rock-salt zirconium nitride, under +4.5% shear between [001] and [110]; PBEsol; lowest Γ-point phonon frequency excluding acoustic modes (imaginary reported as negative) 495.5 cm⁻¹